First-principles data

Q: What does HSE06 give for ZrCu2In in #47?
A: The theoretical E_gap is 0.00 eV.

Q: What does PBEsol give for PdSbAs in Pmn21 (remark: without LO-TO splitting)?
A: The highest optical phonon frequency at Γ is 230 cm⁻¹.